With DFT-PBE, we obtain for CuSbS$_2$ (C2/c, no. 15) an average distance from the Cu site to the atoms in its nearest-neighbour shell of 2.295 Å.
With DFT (LDA), we obtain for a 2D slab of ZrSSe a VBM depth below vacuum of 5.96 eV.